compound; space group; system; theory; a [Å]; unit cell dimension c [Å]; average distance from the dopant site to its 13 nearest neighbors [Å]; change in cell volume per atom [%]
V5BGe3; P63/mcm; point defect Pb_Ge, with 8.33% lead; r2SCAN meta-GGA; 7.366; 4.937; 2.811; 2.210